Relaxed structures from a DFT study of Pb on Ge's site at the perfect screw dislocation in Ge (Fd-3m)

They can include metastable forms and reference structures, such as a clean host or a free molecule. Learned potentials proposed many of the starting structures, and made any amorphous part.

The defect in the dipole's cell (Ge575Pb), relaxed in r2SCAN:
576
Lattice="21.2816 -19.7002 2.0054 20.7081 19.7002 -2.014 0 0 16.0607" pbc="T T T"
Ge 30.154 10.281 -0.955
Ge 13.866 6.899 -0.658
Ge 27.813 7.035 -0.704
Ge 13.869 9.357 -0.729
Ge 27.827 9.487 -0.73
Ge 16.189 10.191 -0.583
Ge 16.191 12.649 -0.561
Ge 25.485 13.592 -0.594
Ge 18.552 6.129 -0.481
Ge 25.504 6.189 -0.516
Ge 20.864 6.976 -0.459
Ge 20.856 9.435 -0.515
Ge 23.172 10.282 -0.546
Ge 23.166 12.744 -0.512
Ge 18.502 13.498 -0.484
Ge 25.502 3.73 -0.375
Ge 18.481 15.957 -0.369
Ge 23.203 2.881 -0.295
Ge 18.583 3.672 -0.331
Ge 20.787 16.814 -0.334
Ge 20.726 19.27 -0.095
Ge 14.191 -0.478 0.05
Ge 27.845 -0.431 0.046
Ge 16.448 0.374 -0.029
Ge 40.826 0.394 -0.042
Ge 36.173 3.577 0.048
Ge 5.843 0.475 0.075
Pb 32.261 3.804 0.114
Ge 25.736 -3.687 0.419
Ge 14.114 -2.941 0.375
Ge 30.053 0.502 0.361
Ge 5.723 2.922 0.359
Ge 28.05 -2.853 0.568
Ge 8.054 3.671 0.62
Ge 11.834 -3.875 0.672
Ge 8.049 6.149 0.726
Ge 11.82 -6.293 0.758
Ge 30.456 -6.97 0.865
Ge 10.359 9.42 1.005
Ge 9.459 -6.964 1.103
Ge 10.362 6.952 1.088
Ge 31.281 7.171 1.059
Ge 31.303 9.583 1.062
Ge 32.769 -6.161 1.209
Ge 12.694 10.196 1.227
Ge 32.755 -3.676 1.294
Ge 28.957 6.306 1.309
Ge 26.667 10.299 1.325
Ge 7.065 -2.77 1.439
Ge 12.758 2.794 1.404
Ge 15.052 6.101 1.399
Ge 17.366 9.387 1.438
Ge 24.345 9.469 1.448
Ge 26.669 12.766 1.365
Ge 15.005 13.496 1.411
Ge 35.082 -2.907 1.517
Ge 28.743 3.881 1.488
Ge 17.373 6.93 1.499
Ge 24.345 7.009 1.499
Ge 19.68 10.234 1.489
Ge 19.673 12.693 1.517
Ge 21.985 13.54 1.517
Ge 4.752 -3.64 1.557
Ge 15.074 3.64 1.555
Ge 22.033 6.161 1.561
Ge 21.958 15.997 1.642
Ge 10.758 -0.568 1.671
Ge 19.753 2.848 1.714
Ge 26.537 2.912 1.703
Ge 22.054 3.701 1.705
Ge 34.971 -0.434 1.76
Ge 37.308 0.358 1.896
Ge 17.54 -0.458 2.041
Ge 24.362 -0.415 2.019
Ge 2.299 0.435 1.964
Ge 12.975 0.367 1.965
Ge 19.841 0.395 1.993
Ge 26.615 0.441 1.951
Ge 6.982 -0.336 2.103
Ge 20.079 -16.85 2.227
Ge 37.169 2.805 2.167
Ge 22.375 -15.989 2.275
Ge 22.226 -3.713 2.31
Ge 17.595 -2.914 2.28
Ge 22.328 -13.531 2.417
Ge 19.947 -7.014 2.438
Ge 22.261 -6.17 2.449
Ge 15.287 -3.754 2.385
Ge 24.53 -2.861 2.358
Ge 4.558 3.74 2.374
Ge 15.323 -13.659 2.526
Ge 17.647 -12.792 2.453
Ge 24.64 -12.688 2.5
Ge 17.64 -10.323 2.518
Ge 24.634 -10.228 2.54
Ge 19.959 -9.475 2.476
Ge 15.3 -6.208 2.525
Ge 26.951 -6.928 2.621
Ge 10.625 -2.89 2.618
Ge 26.95 -9.385 2.683
Ge 29.296 -3.657 2.699
Ge 12.968 -9.478 2.755
Ge 12.986 -7.032 2.754
Ge 29.288 -6.13 2.813
Ge 9.212 3.008 2.752
Ge 32.262 3.91 2.849
Ge 9.11 0.599 3.039
Ge 30.068 0.64 3.002
Ge 32.452 6.317 3.008
Ge 30.133 10.353 3.123
Ge 33.975 -7.048 3.214
Ge 8.291 -6.115 3.188
Ge 11.552 6.112 3.166
Ge 8.313 -3.644 3.288
Ge 31.608 -2.879 3.334
Ge 11.56 3.641 3.312
Ge 13.864 9.396 3.288
Ge 27.818 9.51 3.331
Ge 30.028 3.059 3.376
Ge 13.874 6.93 3.361
Ge 27.809 7.051 3.367
Ge 16.19 10.21 3.417
Ge 16.181 12.67 3.427
Ge 25.483 13.579 3.411
Ge 36.267 -3.734 3.525
Ge 18.547 6.117 3.533
Ge 25.495 6.207 3.52
Ge 20.855 9.427 3.497
Ge 23.17 10.273 3.468
Ge 23.167 12.733 3.499
Ge 18.498 13.51 3.523
Ge 38.585 -2.914 3.648
Ge 3.553 -2.841 3.622
Ge 16.265 2.812 3.624
Ge 20.86 6.968 3.555
Ge 18.477 15.97 3.636
Ge 18.577 3.66 3.684
Ge 25.444 3.749 3.699
Ge 20.784 16.821 3.675
Ge 23.17 2.884 3.766
Ge 38.535 -0.455 3.865
Ge 27.951 -0.339 3.909
Ge 33.931 0.414 3.91
Ge 40.838 0.397 3.938
Ge 20.71 19.276 3.934
Ge 3.392 -0.397 3.959
Ge 20.996 -0.433 4.036
Ge 16.311 0.367 3.995
Ge 23.275 0.428 4.015
Ge 13.992 -0.492 4.102
Ge 5.647 0.458 4.051
Ge 18.806 -16.036 4.223
Ge 23.54 -16.813 4.252
Ge 18.758 -3.74 4.306
Ge 21.062 -2.887 4.286
Ge 31.741 -0.558 4.3
Ge 36.029 3.65 4.298
Ge 18.827 -13.578 4.436
Ge 21.146 -12.731 4.432
Ge 18.784 -6.198 4.439
Ge 25.736 -3.648 4.432
Ge 14.113 -2.939 4.391
Ge 5.733 2.92 4.37
Ge 25.812 -13.505 4.51
Ge 21.135 -10.269 4.485
Ge 16.471 -9.497 4.544
Ge 23.455 -9.425 4.531
Ge 16.47 -7.037 4.517
Ge 23.447 -6.963 4.483
Ge 33.693 2.841 4.496
Ge 14.13 -12.799 4.622
Ge 25.767 -6.116 4.582
Ge 28.051 -2.78 4.553
Ge 28.131 -12.689 4.689
Ge 14.154 -10.339 4.693
Ge 28.129 -10.232 4.706
Ge 11.779 -3.68 4.651
Ge 8.006 3.859 4.673
Ge 11.774 -6.155 4.766
Ge 8.006 6.278 4.755
Ge 30.464 -6.987 4.887
Ge 30.458 -9.448 4.961
Ge 10.365 9.425 5.021
Ge 10.359 6.965 5.095
Ge 31.299 7.072 5.061
Ge 31.324 9.512 5.066
Ge 9.444 -6.903 5.167
Ge 32.818 -6.291 5.209
Ge 32.824 -3.868 5.274
Ge 29.002 6.19 5.333
Ge 12.694 10.208 5.27
Ge 7.079 -2.815 5.424
Ge 15.05 6.086 5.411
Ge 17.366 9.385 5.44
Ge 26.642 10.331 5.354
Ge 26.648 12.785 5.396
Ge 15.02 13.472 5.428
Ge 35.102 -2.92 5.539
Ge 12.771 2.756 5.45
Ge 28.949 3.709 5.487
Ge 17.371 6.926 5.509
Ge 24.334 7.017 5.528
Ge 24.332 9.476 5.475
Ge 19.682 10.234 5.499
Ge 19.677 12.695 5.521
Ge 21.992 13.544 5.525
Ge 4.761 -3.662 5.559
Ge 15.084 3.619 5.574
Ge 22.023 6.167 5.583
Ge 21.97 16.004 5.645
Ge 9.081 0.549 5.678
Ge 19.733 2.85 5.744
Ge 26.646 2.924 5.694
Ge 22.027 3.71 5.746
Ge 35.178 -0.443 5.822
Ge 37.448 0.373 5.933
Ge 26.813 0.472 5.937
Ge 17.534 -0.463 6.009
Ge 6.865 -0.387 5.966
Ge 24.5 -0.397 6.03
Ge 2.301 0.432 6.022
Ge 19.815 0.395 5.986
Ge 12.857 0.323 6.13
Ge 20.013 -16.847 6.199
Ge 37.258 2.818 6.237
Ge 22.334 -15.999 6.259
Ge 22.241 -3.697 6.329
Ge 17.584 -2.917 6.288
Ge 22.325 -13.54 6.426
Ge 15.281 -3.764 6.404
Ge 24.552 -2.844 6.384
Ge 4.552 3.738 6.366
Ge 17.649 -12.762 6.471
Ge 24.641 -12.696 6.512
Ge 17.644 -10.302 6.536
Ge 19.963 -9.461 6.494
Ge 19.955 -7.001 6.456
Ge 15.299 -6.221 6.531
Ge 22.271 -6.156 6.467
Ge 15.327 -13.596 6.577
Ge 24.63 -10.238 6.552
Ge 26.948 -6.956 6.627
Ge 9.216 2.872 6.616
Ge 12.97 -9.492 6.736
Ge 26.956 -9.422 6.689
Ge 12.976 -7.032 6.716
Ge 29.269 -3.664 6.68
Ge 29.272 -6.136 6.818
Ge 10.625 -3.018 6.787
Ge 32.498 3.644 6.754
Ge 31.73 -0.606 6.942
Ge 32.517 6.124 6.923
Ge 10.728 -0.61 7.064
Ge 30.153 10.29 7.126
Ge 8.263 -6.094 7.241
Ge 31.624 -3.022 7.207
Ge 11.53 6.104 7.173
Ge 33.976 -7.035 7.278
Ge 11.519 3.632 7.294
Ge 27.817 7.047 7.338
Ge 13.87 9.356 7.296
Ge 27.823 9.497 7.316
Ge 8.27 -3.633 7.355
Ge 13.867 6.899 7.369
Ge 16.193 10.183 7.427
Ge 16.199 12.635 7.433
Ge 25.479 13.597 7.446
Ge 36.293 -3.773 7.524
Ge 30.188 2.9 7.457
Ge 25.51 6.198 7.529
Ge 20.851 9.44 7.519
Ge 23.166 10.288 7.492
Ge 23.161 12.749 7.523
Ge 18.507 13.494 7.534
Ge 3.574 -2.843 7.625
Ge 18.549 6.134 7.553
Ge 20.861 6.98 7.578
Ge 18.494 15.951 7.643
Ge 38.597 -2.922 7.667
Ge 16.273 2.821 7.656
Ge 18.573 3.676 7.712
Ge 25.519 3.741 7.701
Ge 20.797 16.811 7.683
Ge 33.879 0.328 7.816
Ge 23.216 2.888 7.766
Ge 38.561 -0.468 7.919
Ge 20.747 19.266 7.917
Ge 3.535 -0.395 7.976
Ge 20.978 -0.428 8.027
Ge 16.447 0.375 8.005
Ge 23.278 0.43 7.986
Ge 40.84 0.396 7.973
Ge 14.191 -0.479 8.084
Ge 27.853 -0.388 8.058
Ge 5.851 0.47 8.098
Ge 23.529 -16.808 8.244
Ge 18.864 -16.024 8.256
Ge 18.753 -3.733 8.318
Ge 21.059 -2.883 8.297
Ge 30.071 0.558 8.332
Ge 36.09 3.619 8.338
Ge 18.837 -13.569 8.446
Ge 21.152 -12.725 8.442
Ge 25.75 -3.668 8.447
Ge 14.114 -2.943 8.407
Ge 5.732 2.919 8.37
Ge 25.814 -13.505 8.529
Ge 21.141 -10.267 8.498
Ge 23.458 -9.425 8.543
Ge 16.463 -7.036 8.535
Ge 23.449 -6.966 8.497
Ge 18.778 -6.192 8.454
Ge 14.142 -12.779 8.647
Ge 16.47 -9.496 8.565
Ge 25.77 -6.13 8.593
Ge 28.069 -2.821 8.592
Ge 33.778 2.745 8.6
Ge 8.06 3.668 8.64
Ge 14.142 -10.31 8.715
Ge 28.126 -10.216 8.749
Ge 11.834 -3.876 8.706
Ge 28.126 -12.669 8.753
Ge 11.821 -6.295 8.794
Ge 8.049 6.146 8.753
Ge 30.461 -6.978 8.894
Ge 30.462 -9.444 8.976
Ge 31.364 6.941 9.035
Ge 10.358 9.412 9.035
Ge 10.361 6.947 9.116
Ge 31.363 9.417 9.054
Ge 9.461 -6.956 9.171
Ge 32.779 -6.181 9.238
Ge 32.787 -3.705 9.327
Ge 28.998 6.28 9.324
Ge 12.694 10.183 9.258
Ge 12.75 2.794 9.436
Ge 29.029 3.862 9.444
Ge 15.047 6.103 9.43
Ge 26.666 10.298 9.367
Ge 26.666 12.767 9.404
Ge 15.032 13.419 9.427
Ge 35.139 -2.996 9.541
Ge 7.061 -2.766 9.482
Ge 17.366 6.937 9.529
Ge 24.349 7.013 9.539
Ge 17.358 9.395 9.467
Ge 24.341 9.474 9.486
Ge 19.674 10.239 9.52
Ge 19.666 12.696 9.547
Ge 21.978 13.545 9.55
Ge 4.747 -3.636 9.593
Ge 15.064 3.642 9.588
Ge 22.036 6.164 9.597
Ge 10.755 -0.567 9.705
Ge 26.734 2.917 9.693
Ge 22.057 3.703 9.75
Ge 21.951 16.001 9.675
Ge 35.062 -0.561 9.78
Ge 19.753 2.851 9.754
Ge 37.363 0.35 9.93
Ge 24.383 -0.401 10.05
Ge 2.315 0.434 9.982
Ge 12.972 0.367 9.996
Ge 19.839 0.397 10.028
Ge 26.645 0.45 9.984
Ge 17.539 -0.46 10.074
Ge 6.976 -0.333 10.14
Ge 20.091 -16.845 10.204
Ge 37.396 2.812 10.204
Ge 22.384 -15.984 10.266
Ge 22.236 -3.704 10.339
Ge 17.592 -2.917 10.312
Ge 22.329 -13.528 10.439
Ge 15.285 -3.762 10.416
Ge 24.543 -2.85 10.387
Ge 4.575 3.741 10.382
Ge 17.66 -12.772 10.489
Ge 24.641 -12.686 10.525
Ge 19.966 -9.466 10.507
Ge 19.953 -7.006 10.468
Ge 22.268 -6.161 10.479
Ge 15.339 -13.615 10.59
Ge 17.647 -10.31 10.553
Ge 24.636 -10.226 10.566
Ge 26.956 -6.926 10.648
Ge 15.299 -6.22 10.556
Ge 26.952 -9.384 10.71
Ge 29.316 -3.658 10.72
Ge 10.621 -2.891 10.651
Ge 12.984 -9.504 10.784
Ge 12.985 -7.052 10.784
Ge 29.294 -6.132 10.838
Ge 9.203 3.007 10.783
Ge 32.631 3.592 10.899
Ge 30.11 0.589 10.971
Ge 32.572 6.076 10.975
Ge 9.105 0.6 11.074
Ge 30.179 10.249 11.117
Ge 33.98 -7.066 11.247
Ge 8.29 -6.115 11.238
Ge 11.548 6.11 11.198
Ge 8.31 -3.642 11.333
Ge 11.551 3.64 11.344
Ge 13.861 9.393 11.324
Ge 31.637 -2.902 11.355
Ge 30.249 2.982 11.372
Ge 13.87 6.928 11.395
Ge 27.846 7.016 11.391
Ge 27.84 9.478 11.352
Ge 25.475 13.583 11.444
Ge 36.328 -3.846 11.523
Ge 25.523 6.194 11.542
Ge 20.847 9.432 11.529
Ge 16.188 10.202 11.46
Ge 23.163 10.278 11.5
Ge 16.183 12.657 11.479
Ge 23.159 12.738 11.532
Ge 18.54 6.124 11.564
Ge 20.854 6.973 11.585
Ge 18.497 13.503 11.561
Ge 38.614 -2.942 11.67
Ge 3.545 -2.836 11.656
Ge 16.256 2.812 11.654
Ge 18.564 3.664 11.713
Ge 25.549 3.735 11.685
Ge 18.477 15.961 11.678
Ge 20.78 16.819 11.716
Ge 23.239 2.885 11.774
Ge 38.591 -0.484 11.882
Ge 27.986 -0.352 11.93
Ge 34.09 0.227 11.9
Ge 3.386 -0.392 11.992
Ge 16.306 0.365 12.025
Ge 23.291 0.43 12.045
Ge 40.884 0.385 11.959
Ge 20.711 19.273 11.98
Ge 13.988 -0.496 12.132
Ge 21.007 -0.428 12.065
Ge 5.641 0.464 12.085
Ge 23.567 -16.811 12.245
Ge 18.966 -16.026 12.245
Ge 18.763 -3.738 12.336
Ge 21.069 -2.884 12.315
Ge 31.81 -0.571 12.266
Ge 36.318 3.637 12.26
Ge 14.11 -2.944 12.42
Ge 5.72 2.925 12.401
Ge 18.851 -13.57 12.466
Ge 25.814 -13.505 12.534
Ge 21.163 -12.72 12.463
Ge 21.146 -10.26 12.515
Ge 23.454 -6.958 12.511
Ge 18.788 -6.195 12.47
Ge 25.746 -3.648 12.458
Ge 16.482 -9.497 12.583
Ge 23.464 -9.419 12.56
Ge 16.474 -7.037 12.55
Ge 25.774 -6.114 12.61
Ge 28.066 -2.791 12.575
Ge 34.153 2.597 12.561
Ge 14.175 -12.796 12.665
Ge 28.132 -12.691 12.716
Ge 14.166 -10.339 12.737
Ge 28.128 -10.236 12.733
Ge 11.776 -3.691 12.679
Ge 7.996 3.859 12.705
Ge 11.776 -6.17 12.79
Ge 8.002 6.278 12.787
Ge 30.46 -6.999 12.915
Ge 30.455 -9.457 12.989
Ge 31.364 6.905 13.07
Ge 10.355 6.964 13.127
Ge 10.361 9.424 13.054
Ge 31.361 9.393 13.067
Ge 9.465 -6.975 13.176
Ge 32.813 -6.312 13.241
Ge 32.827 -3.896 13.307
Ge 12.689 10.205 13.307
Ge 15.047 6.086 13.443
Ge 29.031 6.149 13.366
Ge 26.651 10.317 13.368
Ge 26.652 12.774 13.415
Ge 35.168 -3.113 13.53
Ge 7.069 -2.805 13.456
Ge 12.763 2.756 13.482
Ge 29.059 3.672 13.485
Ge 17.367 6.929 13.546
Ge 24.34 7.009 13.542
Ge 17.361 9.39 13.485
Ge 24.337 9.469 13.494
Ge 19.679 10.235 13.535
Ge 15.018 13.454 13.491
Ge 4.753 -3.658 13.593
Ge 15.077 3.619 13.605
Ge 22.027 6.165 13.603
Ge 19.672 12.695 13.562
Ge 21.988 13.546 13.562
Ge 9.075 0.551 13.714
Ge 26.718 2.903 13.703
Ge 22.044 3.707 13.741
Ge 21.963 16.006 13.687
Ge 35.303 -0.712 13.771
Ge 19.743 2.85 13.753
Ge 37.495 0.334 13.932
Ge 17.534 -0.464 14.036
Ge 6.856 -0.379 14.002
Ge 19.816 0.395 14.01
Ge 26.846 0.452 13.969
Ge 24.518 -0.398 14.058
Ge 2.3 0.433 14.063
Ge 20.154 -16.857 14.203
Ge 12.854 0.322 14.16
Ge 37.527 2.809 14.188
Ge 22.428 -15.994 14.274
Ge 17.584 -2.918 14.316
Ge 15.28 -3.767 14.433
Ge 22.247 -3.695 14.357
Ge 24.56 -2.847 14.412
Ge 4.553 3.741 14.414
Ge 22.343 -13.537 14.454
Ge 17.673 -12.76 14.512
Ge 24.652 -12.691 14.541
Ge 19.974 -9.456 14.526
Ge 19.961 -6.998 14.487
Ge 22.277 -6.155 14.496
Ge 15.362 -13.615 14.614
Ge 17.658 -10.299 14.573
Ge 24.636 -10.235 14.582
Ge 15.297 -6.225 14.562
Ge 26.96 -9.421 14.718
Ge 12.972 -7.038 14.746
Ge 26.948 -6.957 14.657
Ge 29.264 -3.67 14.707
Ge 9.205 2.874 14.652
Ge 12.973 -9.499 14.764
Ge 29.27 -6.14 14.846
Ge 10.625 -3.021 14.811
Ge 31.714 -0.593 14.904
Ge 10.725 -0.612 15.092
Ge 34.196 2.479 15.076
Ge 32.504 6.284 15.133
Ge 8.269 -6.113 15.237
Ge 31.611 -3.006 15.22
Ge 11.528 6.105 15.206
Ge 33.97 -7.038 15.317
Ge 11.514 3.632 15.327
Ge 8.272 -3.647 15.365
Ge 36.287 -3.796 15.602
Ge 33.973 0.131 15.62
Ge 38.588 -2.932 15.711
Ge 3.567 -2.841 15.661
Ge 16.28 2.82 15.679
Ge 29.862 2.838 15.668
Ge 38.546 -0.477 15.958
Ge 3.527 -0.393 16.019
Ge 23.278 0.425 16.007
Ge 20.978 -0.431 16.05
Ge 19.058 -16.023 16.248
Ge 23.534 -16.809 16.301
Ge 18.756 -3.73 16.346
Ge 21.061 -2.884 16.325
Ge 18.867 -13.576 16.477
Ge 21.17 -12.72 16.475
Ge 21.149 -10.265 16.529
Ge 23.445 -6.971 16.529
Ge 18.783 -6.188 16.483
Ge 25.814 -13.502 16.564
Ge 16.478 -9.483 16.597
Ge 23.462 -9.426 16.575
Ge 16.468 -7.027 16.566
Ge 25.763 -6.142 16.624
Ge 14.144 -12.75 16.685
Ge 14.15 -10.287 16.746
Ge 28.126 -12.666 16.786
Ge 28.125 -10.213 16.782
Ge 30.461 -9.439 17.008
